[r²SCAN with HSE06 band edges] olivine-type MgAl2S4, Al on the Mg site, in the growth that favours it most (remark: further charges may be stable): formation energy (charge +1, Fermi level at VBM) = -2.28 eV
[r²SCAN+rVV10 with HSE06 band edges] rhombohedral CsTmS2 (R-3m), Mg-for-Tm substitution, in the growth that favours it most: formation energy (charge +1, Fermi level at VBM) = 1.12 eV, formation energy (charge 0, Fermi level at VBM) = 1.43 eV, formation energy (charge -1, Fermi level at VBM) = 2.02 eV
[r²SCAN with HSE06 band edges] MgAgAs-type ScAuSn, Sc vacancy, in the growth that favours it most (remark: further charges may be stable): formation energy (charge -3, Fermi level at VBM) = 1.53 eV
[r²SCAN+rVV10 with HSE06 band edges] NbS3-I (P-1), As-for-S substitution, site 2i at 0.04 0.13 0.84, in the growth that favours it most: formation energy (charge +1, Fermi level at VBM) = 0.24 eV, formation energy (charge 0, Fermi level at VBM) = 0.82 eV, formation energy (charge -1, Fermi level at VBM) = 1.80 eV
[r²SCAN with HSE06 band edges] orthorhombic LaMg2NbN4 (Pmn21), interstitial H, in the growth that favours it most: formation energy (charge +1, Fermi level at VBM) = -0.89 eV, formation energy (charge -1, Fermi level at VBM) = 3.89 eV
[r²SCAN with HSE06 band edges] monoclinic Cs5BiMo4O16 (C2/c), O vacancy, site 8f at 0.0 0.08 0.58, in the growth that favours it most (remark: further charges may be stable): formation energy (charge +2, Fermi level at VBM) = -4.33 eV, formation energy (charge +1, Fermi level at VBM) = -1.30 eV, formation energy (charge 0, Fermi level at VBM) = 2.18 eV
[r²SCAN with HSE06 band edges] Au3SnP7 (P21/m), S on P's site, site 4f at 0.28 0.09 0.2, in the growth that favours it most: formation energy (charge +1, Fermi level at VBM) = 1.16 eV, formation energy (charge 0, Fermi level at VBM) = 1.62 eV, formation energy (charge -1, Fermi level at VBM) = 2.47 eV
[r²SCAN with HSE06 band edges] triclinic SrZr(PO4)2 (P-1), F-for-O substitution, site 2i at 0.31 0.9 0.58, in the growth that favours it most: formation energy (charge +1, Fermi level at VBM) = -2.21 eV, formation energy (charge -1, Fermi level at VBM) = 6.74 eV
[r²SCAN+rVV10 with HSE06 band edges] triclinic CuTiPSe5 (P-1), Cu vacancy, site 2i at 0.04 0.35 0.37, in the growth that favours it most (remark: further charges may be stable): formation energy (charge 0, Fermi level at VBM) = 0.56 eV, formation energy (charge -1, Fermi level at VBM) = 0.87 eV
[r²SCAN with HSE06 band edges] cubic Dy2O3, interstitial H, in the growth that favours it most: formation energy (charge +1, Fermi level at VBM) = -1.92 eV, formation energy (charge -1, Fermi level at VBM) = 4.72 eV
[r²SCAN with HSE06 band edges] MgGa4O7 (C2/c), O vacancy, site 4e at 0 0.45 0.25, in the growth that favours it most (remark: further charges may be stable): formation energy (charge +2, Fermi level at VBM) = -4.41 eV, formation energy (charge +1, Fermi level at VBM) = -0.81 eV, formation energy (charge 0, Fermi level at VBM) = 1.29 eV
[r²SCAN with HSE06 band edges] BaSi6ON8 (Imm2), K on Ba's site, in the growth that favours it most (remark: further charges may be stable): formation energy (charge 0, Fermi level at VBM) = 1.88 eV, formation energy (charge -1, Fermi level at VBM) = 2.96 eV
[r²SCAN with HSE06 band edges] monoclinic LuY3O6 (C2), Mg-for-Y substitution, site 4c at 0.0 0.28 0.25, in the growth that favours it most: formation energy (charge +1, Fermi level at VBM) = 1.92 eV, formation energy (charge 0, Fermi level at VBM) = 2.35 eV, formation energy (charge -1, Fermi level at VBM) = 3.40 eV
[r²SCAN+rVV10 with HSE06 band edges] triclinic C6H3N2SBr (P-1), S vacancy, in equilibrium with the phases into which the crystal would decompose: formation energy (charge 0, Fermi level at VBM) = 2.61 eV, formation energy (charge -1, Fermi level at VBM) = 5.89 eV
[r²SCAN+rVV10 with HSE06 band edges] BiScS3 (P21/m), Bi vacancy, in the growth that favours it most (remark: further charges may be stable): formation energy (charge +3, Fermi level at VBM) = 0.53 eV, formation energy (charge +1, Fermi level at VBM) = 0.64 eV, formation energy (charge 0, Fermi level at VBM) = 1.73 eV, formation energy (charge -1, Fermi level at VBM) = 1.96 eV, formation energy (charge -3, Fermi level at VBM) = 3.79 eV
[r²SCAN with HSE06 band edges] tetragonal Na2HgO2 (I4/mmm), interstitial H, in the growth that favours it most (remark: further charges may be stable): formation energy (charge +1, Fermi level at VBM) = -0.75 eV, formation energy (charge -1, Fermi level at VBM) = 4.06 eV
[r²SCAN+rVV10 with HSE06 band edges] rhombohedral CdIn4P4Se (R3m), Sn-for-In substitution, site 3a at 0 0 0.8, in the growth that favours it most: formation energy (charge +1, Fermi level at VBM) = -0.79 eV, formation energy (charge 0, Fermi level at VBM) = 0.45 eV
[r²SCAN+rVV10 with HSE06 band edges] monoclinic K3Al2As3 (P21/m), O-for-As substitution, site 2e at 0.67 0.25 0.26, in the growth that favours it most (remark: further charges may be stable): formation energy (charge +1, Fermi level at VBM) = -0.12 eV, formation energy (charge -1, Fermi level at VBM) = 3.14 eV
[r²SCAN+rVV10 with HSE06 band edges] cubic Au3NbTe4 (P-43m), F-for-Te substitution, in the growth that favours it most: formation energy (charge +1, Fermi level at VBM) = 1.60 eV, formation energy (charge 0, Fermi level at VBM) = 2.52 eV, formation energy (charge -1, Fermi level at VBM) = 3.63 eV
[r²SCAN with HSE06 band edges] hexagonal RbMgF3 (P63/mmc), interstitial H, in the growth that favours it most: formation energy (charge +1, Fermi level at VBM) = -3.02 eV, formation energy (charge 0, Fermi level at VBM) = 4.04 eV, formation energy (charge -1, Fermi level at VBM) = 10.39 eV
[r²SCAN with HSE06 band edges] cubic Ba2MgMoO6 (Fm-3m), Mg vacancy, in the growth that favours it most: formation energy (charge +1, Fermi level at VBM) = 2.13 eV, formation energy (charge -2, Fermi level at VBM) = 5.23 eV
[r²SCAN with HSE06 band edges] hexagonal KNbS2 (P63/mmc), interstitial H, in the growth that favours it most (remark: further charges may be stable): formation energy (charge +1, Fermi level at VBM) = 1.02 eV, formation energy (charge 0, Fermi level at VBM) = 1.96 eV, formation energy (charge -1, Fermi level at VBM) = 2.75 eV
[r²SCAN+rVV10 with HSE06 band edges] tetragonal AgHg2AlTe4 (I-42m), Al vacancy, in the growth that favours it most: formation energy (charge +1, Fermi level at VBM) = 1.47 eV, formation energy (charge 0, Fermi level at VBM) = 1.66 eV, formation energy (charge -1, Fermi level at VBM) = 1.89 eV, formation energy (charge -2, Fermi level at VBM) = 2.28 eV, formation energy (charge -3, Fermi level at VBM) = 3.09 eV
[r²SCAN+rVV10 with HSE06 band edges] triclinic TeSe3O (P1), Se vacancy, site 1a at 0.12 0.56 0.36, in the growth that favours it most (remark: further charges may be stable; From another starting structure this defect rearranged the whole cell, so a lower form exists, its energies are upper limits, and its levels may be wrong): formation energy (charge +2, Fermi level at VBM) = -0.06 eV, formation energy (charge +1, Fermi level at VBM) = 0.29 eV, formation energy (charge 0, Fermi level at VBM) = 0.39 eV, formation energy (charge -2, Fermi level at VBM) = 2.35 eV